ordered TaAs0.5P0.5 (Imm2, no. 44) by PET-OMat-S (machine-learned potential) → Hill shear modulus 105.6 GPa, polycrystalline Young's modulus (Hill) 267.4 GPa, Voigt-Reuss-Hill Poisson ratio ν_VRH 0.266, longitudinal wave speed cL in a polycrystal 5.342 km/s, S-wave velocity of the polycrystalline material 3.018 km/s, Debye temperature (elastic) 390.6 K